Simulation summary

1. Lu3Si5 contact on Si(100): r2SCAN meta-GGA specific interfacial energy 0.831 J m-2
2. rhombohedral Hf2Ta2C3 (space group R-3m): r2SCAN meta-GGA bulk modulus K 256 GPa
3. R-3m BaTiF6(11-20) on R-3m SrNiF6(10-10): r2SCAN+rVV10 work of separation per unit area 0.230 J m-2, shortest film–substrate distance 2.53 Å, interface dipole barrier -0.104 eV
4. monoclinic HfTa3Ni3Al5 (space group Cm): r2SCAN meta-GGA (remark: the magnetic order is undecided) magnetic moment 0.18 Bohr magnetons per atom
5. Fm-3m NaF(100) on a Fm-3m Li2Te(110) substrate, lattice match 3: r2SCAN+rVV10 with HSE06 band edges VBM of the film relative to the substrate -4.77 eV, CBM of the film relative to the substrate 1.15 eV
6. P42/mnm CoF2(110)/P63/mmc InGaO3(10-12) stack: r2SCAN+rVV10 work of separation per unit area 1.65 J m-2, shortest film–substrate distance 1.98 Å, interface dipole barrier -0.322 eV
7. Pm-3m HoHg(100)/Fm-3m LiF(100) stack: r2SCAN+rVV10 (remark: this method failed a lab check: work of separation) work of separation per unit area 0.291 J m-2
8. β-Al0.25In0.25Ga1.5O3/β-Al1.5Ga0.5O3 on β-Al0.5Ga1.5O3(001): a dielectric-dependent hybrid + SOC CBM of the second layer relative to the first layer 1.29 eV, theoretical band gap of the first layer 5.11 eV, theoretical band gap of the second layer 6.75 eV
9. Ta3MoNi2B4 (space group Amm2): r2SCAN meta-GGA theoretical density 12.18 g/cm3, formation energy ΔE_cp relative to the most competing phases 82 meV/atom, atomization energy per atom 6.98 eV per atom, total density of states (TDOS) at E_F 0.42 per eV per atom
10. Fm-3m Al(111)/P3121 GaPO4(10-12) interface, lattice match 2: r2SCAN+rVV10 with HSE06 band edges (remark: this method failed a lab check: a barrier's change between two metals on one substrate) electron Schottky barrier 2.37 eV, hole Schottky barrier 4.34 eV
11. cubic Th6In2O (space group Fm-3m): r2SCAN meta-GGA atomic volume 27.8 Å^3/atom
12. Os contact on GaAs(110): r2SCAN with HSE06 band edges (remark: this method failed a lab check: a barrier's change between two contacts on one III–V crystal; this method failed a lab check: a barrier's change between two nitrides or other such compounds on Si or Ge) electron Schottky barrier 0.514 eV, hole Schottky barrier 0.712 eV